Simulation summary

r²SCAN predicts that Ge at the Σ7 (21-30)[0001] symmetric tilt grain boundary in hcp Ru (substituting on the most open Ru site, one solute atom per 0.61 nm²) (remark: this method missed its lab check) has a segregation energy from a substitutional site in bulk Ru (negative if bound) of -0.69 eV.